Compound; Space group; Method; Remark; Result
ZrTi2Al; Amm2; r2SCAN meta-GGA; -; "mass per unit volume 4.88 g/cm³; E_compound − E_competing phases 49 meV per atom; cohesive energy 4.91 eV/atom; electronic density of states at the Fermi level N(EF) 0.55 per eV per atom"
B19 MoRh; -; r2SCAN meta-GGA; -; magnetic moment per atom 0.00 μB/atom
Ba4Cr3O10; I4/mmm; r2SCAN meta-GGA; the magnetic order is undecided; magnetic moment per atom 0.00 μB/atom
RuAsTe; P21/c; r2SCAN meta-GGA; -; atomic volume 19.9 A^3/atom